Simulation summary

Compound & Space group & Case & Functional & Mean in-plane tensile surface stress [N/m] \\
\hline
RhAu2Zn3 & P4/mmm & (001) surface, ending in half a plane of Zn over Au, Zn and Rh & r2SCAN & 0.0 \\
Sn$_2$Mn$_3$ & #62 & (001) surface plane, Sn-terminated, with 2 Mn beneath & r2SCAN & 0.6 \\
Sr2Rh & Fm-3m & (111) surface, ending in Sr over Rh & r2SCAN & 1.8 \\
Cu$_3$Pd$_2$Sr & #191 & (10-11) surface plane, terminated by a half layer of Cu, with Pd beneath & r2SCAN & 0.9 \\
VY$_6$O$_{12}$ & #148 & (21-34) surface plane, VY6O12-terminated, with VY6O12 beneath & r2SCAN & 0.3 \\
AuNaO$_2$ & #63 & (110) surface plane, Na-terminated, with 2 O beneath & r2SCAN & -0.5 \\
Ba2Zn2O2TeSe & P3m1 & (11-20) surface, ending in Ba2Zn2O2TeSe over Ba2Zn2O2TeSe & r2SCAN & -0.2 \\
In$_{11}$Sr$_3$ & #71 & (123) surface plane, In-terminated, with In and 2 In beneath & r2SCAN & 1.0 \\
Pd$_2$Ca$_2$Sb & #15 & (001) surface plane, terminated by a half layer of Sb, with Ca beneath & r2SCAN & 0.9 \\
Sr2Pt2Ge & Fdd2 & (010) surface, ending in half a plane of Ge over Sr & r2SCAN & 1.4 \\
Ca$_5$Sr$_4$ & #139 & (110) surface plane, Sr$_2$Ca-terminated, with 3 Ca beneath & r2SCAN & 0.1 \\
Cr & #229 & (110) surface plane, Cr-terminated, with Cr beneath & r2SCAN & -1.1 \\
CuAg$_3$O$_2$ & #166 & (02-21) surface plane, O-terminated, with Ag$_3$Cu beneath & r2SCAN & 0.5 \\
Ta$_2$S & #57 & (100) surface plane, terminated by 2 S, with Ta beneath & r2SCAN & 1.3 \\
Rh$_3$Te$_2$ & #63 & (001) surface plane, terminated by a half layer of Te, with Rh beneath & r2SCAN & 0.8 \\
Sr$_2$Sb & #139 & (103) surface plane, terminated by a half layer of Sr, with Sr and Sb beneath & r2SCAN+rVV10 & 0.6 \\
PdCuOSe & #129 & (110) surface plane, terminated by a half layer of CuOSe, with Pd beneath & r2SCAN & 0.9 \\
MnP-type NiGe & - & (101) surface plane, Ge-terminated, with Ge and 2 Ni beneath & r2SCAN & 2.8 \\
AuCaAs & #194 & (10-11) surface plane, terminated by a half layer of Ca, with Au beneath & r2SCAN & 0.6 \\
BaRhIn3 & Cmmm & (110) surface, ending in half a plane of In over In and Ba & r2SCAN & 0.7 \\
V$_3$Ga$_2$O$_8$ & #64 & (010) surface plane, O-terminated, with V beneath & r2SCAN & -2.5 \\
AgCSO$_3$F$_3$ & #148 & (11-20) surface plane, terminated by a half layer of Ag$_2$C$_2$S$_2$, with F beneath & r2SCAN+rVV10 & 0.0 \\
IrZnLa$_2$O$_6$ & #14 & (11-3) surface plane, O-terminated, with 3 O beneath & r2SCAN & 1.2 \\
calcite CaCO$_3$ & #167 & (0001) surface plane, terminated by a half layer of Ca, with CO$_3$ beneath & r2SCAN & 0.8 \\
Ag2Au3Ga2 & C2/m & (101) surface, ending in Ga over AgAu & r2SCAN & 2.4 \\
Zr$_4$N$_5$ & #12 & (101) surface plane, Zr-terminated, with Zr and 5 N beneath & r2SCAN & 0.1 \\
Sc3ZnO & Pm-3m & (111) surface, ending in half a plane of O over Sc3Zn & r2SCAN & 0.9 \\
Sc$_4$GeTe$_3$ & #139 & (101) surface plane, terminated by a half layer of ScTe, with Te beneath & r2SCAN & 1.2 \\
MnB$_4$ & #71 & (110) surface plane, terminated by 2 B, with Mn beneath & r2SCAN & 1.0 \\
WFeN$_2$ & #194 & (10-14) surface plane, N-terminated, with N and Fe$_2$W$_2$ beneath & r2SCAN & 0.9 \\
tetragonal FeMnAs & #129 & (100) surface plane, terminated by a half layer of FeMnAs, with FeMnAs beneath & r2SCAN & 0.0 \\
La5AgZn4 & P4/mmm & (001) surface, ending in half a plane of Ag over La & r2SCAN & 0.7 \\